{"compound": "KCdMnF6", "space_group": "Imma", "method": "PBE+U", "E_form [eV atom⁻¹]": -2.78}
{"compound": "Cu2ZnSnO4", "space_group": "No. 99", "method": "r2SCAN+D3(BJ)", "E_form [eV atom⁻¹]": -0.92}
{"compound": "Hf2TiSe6", "space_group": "No. 164", "method": "LDA", "remark": "doubtful: it includes the strain energy of another functional's geometry", "E_form [eV atom⁻¹]": -1.24}
{"compound": "Mo2S2SeTe", "space_group": "No. 156", "method": "PET-MAD-S 1.6 (machine-learned potential)", "remark": "doubtful: it includes the strain energy of another functional's geometry", "E_form [eV atom⁻¹]": -0.70}
{"compound": "CsTlTiCl6", "space_group": "No. 156", "method": "PBEsol", "E_form [eV atom⁻¹]": -1.64}
{"compound": "Ge2SbGaSe5", "space_group": "No. 156", "method": "PET-MAD-S 1.6 (machine-learned potential)", "remark": "doubtful: it includes the strain energy of another functional's geometry", "E_form [eV atom⁻¹]": -0.27}
{"compound": "NbW2MoSi8", "space_group": "No. 10", "method": "LDA", "remark": "doubtful: it includes the strain energy of another functional's geometry", "E_form [eV atom⁻¹]": -0.49}
{"compound": "HfGeO4", "space_group": "No. 59", "method": "LDA", "remark": "doubtful: it includes the strain energy of another functional's geometry", "E_form [eV atom⁻¹]": -2.63}